DFT results

Q: What does revPBE give for a sheet of ordered Sn0.5Ge0.5Se2?
A: The CBM depth below vacuum is 5.4 eV.

Task: estimate the HSE06@PBE result for a sheet of ZrPtS4.
Answer: CBM depth below vacuum 4.6 eV

Q: What does PBE+SOC give for a sheet of Hf2SSe3?
A: The CBM depth below vacuum is 5.0 eV.

Task: estimate the LDA result for a sheet of Ge2PBr (biaxial in-plane strain ε = +1.2%).
Answer: CBM depth below vacuum 4.9 eV

Task: estimate the WC result for a sheet of BiSbSeTe2 (biaxial in-plane strain ε = +2%).
Answer: CBM depth below vacuum 4.1 eV

Task: estimate the r2SCAN result for a sheet of ZrTe2O8 (lattice parameters set to ZrMo2O8 values).
Answer: CBM depth below vacuum 6.2 eV

Q: What does LDA give for a sheet of In2TeSe (+1.5% biaxial strain in its plane) (remark: doubtful)?
A: The CBM depth below vacuum is 4.8 eV.

Q: What does PBE give for a sheet of CrWO6 (lattice parameters set to WMoO6 values) (remark: doubtful)?
A: The CBM depth below vacuum is 7.8 eV.

Q: What does HSEsol give for a sheet of BAs?
A: The CBM depth below vacuum is 4.1 eV.

Q: What does HSE06@PBE give for a sheet of Y2Se3?
A: The CBM depth below vacuum is 4.2 eV.

Q: What does PBEsol give for a sheet of AuHO2 (+1.5% uniaxial strain along a shortest lattice vector, other dimensions held) (remark: doubtful)?
A: The CBM depth below vacuum is 5.2 eV.

Task: estimate the HSE06 result for a sheet of TiHf2S5Se.
Answer: CBM depth below vacuum 5.2 eV

Task: estimate the PBEsol result for a sheet of PbSnCl4 (+4% uniaxial strain along a shortest lattice vector).
Answer: CBM depth below vacuum 4.4 eV

Q: What does optB86b-vdW give for a sheet of SnGeRhVS6 (remark: doubtful)?
A: The CBM depth below vacuum is 4.0 eV.

Task: estimate the PBE result for a sheet of GeSe.
Answer: CBM depth below vacuum 3.6 eV

Q: What does PBEsol give for a sheet of ordered Sb2S1.5Se0.5Te (+4% uniaxial strain along the shortest lattice vector) (remark: doubtful)?
A: The CBM depth below vacuum is 4.8 eV.

Task: estimate the HSE06 result for a sheet of Ga2TeSe (+1% biaxial strain in its plane) (remark: doubtful).
Answer: CBM depth below vacuum 3.9 eV

Q: What does r2SCAN give for a sheet of ordered In0.5Ga0.5S0.5Se0.5 (biaxial in-plane strain ε = -0.5%)?
A: The CBM depth below vacuum is 4.1 eV.

Task: estimate the r2SCAN result for a sheet of Sb2Se2Te (biaxial in-plane strain ε = +0.75%) (remark: doubtful).
Answer: CBM depth below vacuum 4.8 eV

Task: estimate the rev-vdW-DF2 result for a sheet of WSeTe (+2% biaxial strain in its plane) (remark: doubtful).
Answer: CBM depth below vacuum 4.3 eV

Task: estimate the LDA result for a sheet of TiS3.
Answer: CBM depth below vacuum 5.4 eV

Task: estimate the PBE result for a sheet of WS2.
Answer: CBM depth below vacuum 3.8 eV

Task: estimate the r2SCAN result for a sheet of ZrHf2S4Se2 (+1.6% uniaxial strain along the shortest lattice vector).
Answer: CBM depth below vacuum 5.0 eV

Task: estimate the HSE06@PBE result for a sheet of InS (uniaxial ΔL/L0 = +0.75% along the in-plane direction orthogonal to a shortest lattice vector).
Answer: CBM depth below vacuum 4.5 eV